Computed values

RhPd7Pt4 (space group #164) | r2SCAN | mean spins with what they induce (Rh): 1.1 μB